Simulation summary

[GGA-PBE] ordered Ba0.5Ca0.5Si2 (#10), +2% axial strain in the [010] direction: longest distance from Si to its first shell of neighbours = 2.476 Å, mean transverse strain = -0.654 %
[r²SCAN] ordered Sn0.75Si0.25O2 (#10), at p = 10 GPa: longest distance from Si to its first shell of neighbours = 1.902 Å, change in volume = -3.923 %
[GGA-PBE] silica (#33), biaxially strained by +1.5% in the (001) plane: longest distance from Si to its first shell of neighbours = 1.627 Å, strain normal to the (001) plane = -0.144 %
[GGA-PBEsol] zirconium palladium silicide (ZrPdSi2) (#31), +1% axial strain in the [001] direction: longest distance from Si to its first shell of neighbours = 2.924 Å, mean transverse strain = -0.271 %
[GGA-PBEsol] C54 TiSi2 (Fddd), at 6 GPa: longest distance from Si to its first shell of neighbours = 2.730 Å, change in volume = -3.607 %
[GGA-PBE] C2SiZr (#8), at p = 3 GPa: longest distance from Si to its first shell of neighbours = 2.018 Å, change in volume = -1.610 %
[GGA-PBE] titanium iridium nickel silicide (Ti2IrNiSi2) (#11), +1.5% axial strain in the [001] direction: longest distance from Si to its first shell of neighbours = 2.700 Å, mean transverse strain = -0.485 %
[LDA] SnGe3Si2N8 (Pm), +1% biaxial strain in the (001) plane: longest distance from Si to its first shell of neighbours = 1.824 Å, strain normal to the (001) plane = -0.646 %
[GGA-PBEsol] CoNi2Si6 (Immm): longest distance from Si to its first shell of neighbours = 2.328 Å
[GGA-PBE] Ni4SiGe3 (Pm), +1% biaxial strain in the (010) plane: longest distance from Si to its first shell of neighbours = 2.466 Å, strain normal to the (010) plane = -1.210 %
[GGA-PBEsol] ordered TiSi0.625Ge0.375 (#6), biaxially strained by -1% in the (001) plane: longest distance from Si to its first shell of neighbours = 3.191 Å, strain normal to the (001) plane = 1.350 %
[r²SCAN] Zr2TaNbSi4 (P2/m), +1% biaxial strain in the (100) plane: longest distance from Si to its first shell of neighbours = 2.691 Å, strain normal to the (100) plane = -1.324 %
[GGA-PBEsol] ZrTiSi2 (Pmc21), -2.4% biaxial strain in the (001) plane: longest distance from Si to its first shell of neighbours = 2.856 Å, strain normal to the (001) plane = 2.230 %
[GGA-PBE] CRe2SiY (#63), biaxially strained by -2% in the (001) plane: longest distance from Si to its first shell of neighbours = 2.486 Å, strain normal to the (001) plane = 1.955 %
[GGA-PBE] GeSiTi (#22), +1.5% axial strain in the [001] direction: longest distance from Si to its first shell of neighbours = 2.844 Å, mean transverse strain = -0.241 %
[GGA-PBEsol] GeN2OSi (#9), biaxially strained by -3% in the (010) plane: longest distance from Si to its first shell of neighbours = 1.727 Å, strain normal to the (010) plane = 1.353 %
[GGA-PBEsol] titanium tantalum niobium silicide (Ti2TaNbSi8) (#8), -1% axial strain in the [001] direction: longest distance from Si to its first shell of neighbours = 2.756 Å, mean transverse strain = 0.223 %
[GGA-PBEsol] SnSi3O8 (Cmmm), +1.2% uniaxial strain along [100]: longest distance from Si to its first shell of neighbours = 1.907 Å, mean transverse strain = -0.169 %
[GGA-PBE] CN4Si2 (#41): longest distance from Si to its first shell of neighbours = 1.742 Å
[r²SCAN] CSi4Sn3 (#6), at p = 1 GPa: longest distance from Si to its first shell of neighbours = 2.585 Å, change in volume = -1.202 %
[GGA-PBE] Pt8Ge3Si5 (Pm), -0.5% biaxial strain in the (001) plane: longest distance from Si to its first shell of neighbours = 2.944 Å, strain normal to the (001) plane = 0.530 %
[GGA-PBE] TiNbSi4 (Amm2), -1.5% biaxial strain in the (001) plane: longest distance from Si to its first shell of neighbours = 2.815 Å, strain normal to the (001) plane = 1.181 %
[GGA-PBEsol] GeSi3Sn2 (#44): longest distance from Si to its first shell of neighbours = 2.568 Å
[GGA-PBEsol] ordered Sn0.25Ge0.125Si0.625 (#8), +2% axial strain in the [100] direction: longest distance from Si to its first shell of neighbours = 2.581 Å, mean transverse strain = -0.520 %